{"formula": "ordered ZnSe0.25S0.75", "sg": "No. 215", "xc": "Stillinger-Weber (force field)", "max. Γ phonon freq. (computed cell) [1/cm]": 452.5, "mixing enthalpy with respect to F-43m ZnS and F-43m ZnSe [meV/atom]": 11.78}
{"formula": "MgCoO2", "sg": "Pmn21", "case": "(100) surface, 6.6 Å film", "xc": "PBE0", "remark": "not the ground state", "largest on-site spin moment [μB]": 2.475}